{"compound": "AlInSc2N4", "space_group": "Cm", "method": "optB88-vdW", "remark": "doubtful: it includes the strain energy of another functional's geometry", "formation energy [eV per atom]": -1.32}
{"compound": "Al3Th", "space_group": "P63/mmc", "experimental value": "formation enthalpy -26.7 kcal/mol (298 K)", "method": "r2SCAN", "formation energy [eV per atom]": -0.44}
{"compound": "Nb5TaN6", "space_group": "R32", "method": "PBE", "formation energy [eV per atom]": -1.17}
{"compound": "Cs4Si2AsP3", "space_group": "Cm", "method": "PBE+D3(BJ)", "remark": "doubtful: it includes the strain energy of another functional's geometry", "formation energy [eV per atom]": -0.48}
{"compound": "SnTiSSe3", "space_group": "Cm", "method": "LDA", "formation energy [eV per atom]": -0.79}
{"compound": "MgSr2B2S6", "space_group": "C2/m", "method": "RPBE", "remark": "doubtful: it includes the strain energy of another functional's geometry", "formation energy [eV per atom]": -1.11}
{"compound": "SnTiSe4", "space_group": "P2/m", "system": "isolated sheet, 1L", "method": "PBE+D3(BJ)", "formation energy [eV per atom]": -0.58}
{"compound": "Al2Ga2InYN6", "space_group": "Cm", "method": "SevenNet-0 (machine-learned potential)", "formation energy [eV per atom]": -0.75}
{"compound": "ordered MoS0.75Te1.25", "space_group": "Pm", "method": "LDA", "remark": "doubtful: it includes the strain energy of another functional's geometry", "formation energy [eV per atom]": -0.42}
{"compound": "ordered Si0.5Ge0.5", "space_group": "Pm", "method": "PBEsol", "remark": "doubtful: it includes the strain energy of another functional's geometry", "formation energy [eV per atom]": 0.03}
{"compound": "MgSrO4", "space_group": "P21/c", "method": "PBE", "remark": "doubtful: it includes the strain energy of another functional's geometry", "formation energy [eV per atom]": -1.71}
{"compound": "NiPdGeSi", "space_group": "Pmn21", "method": "r2SCAN", "formation energy [eV per atom]": -0.36}
{"compound": "Mg3CdSe2Te2", "space_group": "Cmm2", "method": "r2SCAN", "remark": "doubtful: it includes the strain energy of another functional's geometry", "formation energy [eV per atom]": -1.09}
{"compound": "Al3In2PAs4", "space_group": "Imm2", "method": "PBEsol", "formation energy [eV per atom]": -0.34}
{"compound": "AlGaInAs3", "space_group": "Imm2", "method": "PBE", "formation energy [eV per atom]": -0.34}
{"compound": "Cd8S4TeSe3", "space_group": "P3m1", "method": "PET-OMAD-S (machine-learned potential)", "formation energy [eV per atom]": -0.56}
{"compound": "GeBi2Te4", "space_group": "R-3m", "system": "sheet, 1 layer", "method": "PET-MAD-S 1.6 (machine-learned potential)", "remark": "doubtful: it includes the strain energy of another functional's geometry", "formation energy [eV per atom]": -0.20}
{"compound": "Hf5N5S2", "space_group": "C2/m", "method": "PBE", "formation energy [eV per atom]": -1.60}
{"compound": "rock-salt ScN", "experimental value": "formation enthalpy -75 kcal/mol (298 K)", "method": "PBEsol", "remark": "doubtful: it includes the strain energy of another functional's geometry", "formation energy [eV per atom]": -2.10}
{"compound": "SnCuO2", "space_group": "P4mm", "system": "isolated sheet, 1L", "method": "PBE", "remark": "doubtful: it includes the strain energy of another functional's geometry", "formation energy [eV per atom]": -0.75}
{"compound": "LuVS4", "space_group": "I41/amd", "method": "PBE", "remark": "doubtful: it includes the strain energy of another functional's geometry", "formation energy [eV per atom]": -1.15}
{"compound": "MgSnGe2O4", "system": "sheet", "method": "PBEsol", "formation energy [eV per atom]": -1.40}
{"compound": "AlAs", "experimental value": "formation enthalpy -28 kcal/mol", "method": "SCAN", "remark": "doubtful: it includes the strain energy of another functional's geometry", "formation energy [eV per atom]": -0.60}
{"compound": "TiSiN2O", "space_group": "Cc", "method": "PBE", "formation energy [eV per atom]": -1.71}